{"formula": "Ga2TlRbTe3", "sg": "P2/m", "case": "(001) facet", "xc": "r2SCAN+rVV10", "remark": "may be polar", "surface energy per unit area [J m⁻²]": 0.6}
{"formula": "GeSiB5", "sg": "C2", "case": "(201) facet", "xc": "r2SCAN+rVV10", "surface energy per unit area [J m⁻²]": 2.4}
{"formula": "NbZrN2", "sg": "P63/mmc", "case": "(20-21) facet", "xc": "r²SCAN", "surface energy per unit area [J m⁻²]": 1.9}
{"formula": "ZnSc3C", "sg": "Pm-3m", "case": "(100) facet", "xc": "r²SCAN", "surface energy per unit area [J m⁻²]": 1.3}